Simulation summary

ZrRhSi (Pnma) | DFT-r2SCAN | electronic density of states at the Fermi level N(E_F): 0.61 per eV per atom
Ag3 Cr2 Mn1 Se6 (C2/m, no. 12) | DFT-r2SCAN | electronic density of states at the Fermi level N(E_F): 0.26 per eV per atom
AgAu7Ga2Sb2 (I4/mmm) | DFT-r2SCAN | electronic density of states at the Fermi level N(E_F): 0.40 per eV per atom
Al1 Pr1 Si2 (P-3m1, no. 164) | DFT-r2SCAN | electronic density of states at the Fermi level N(E_F): 0.26 per eV per atom
ordered Hf0.2Ti0.8Ir (P4/mmm, no. 123) | DFT-r2SCAN | electronic density of states at the Fermi level N(E_F): 0.74 per eV per atom
Eu2Ni2Al3 (C2/m) | DFT-r2SCAN | electronic density of states at the Fermi level N(E_F): 0.74 per eV per atom
HfZrAu (P4/mmm) | DFT-r2SCAN | electronic density of states at the Fermi level N(E_F): 0.37 per eV per atom
Fe1 La2 N1 Zn1 (P4/mmm, no. 123) | DFT-r2SCAN | electronic density of states at the Fermi level N(E_F): 0.36 per eV per atom